Calculations on GaB2N2P [P3m1] with GGA-PBEsol yield a cell parameter a of 3.005 angstrom, a lattice constant c of 7.426 angstrom, a density of 4.297 g/cm^3 and a mean NN distance of 1.748 angstrom.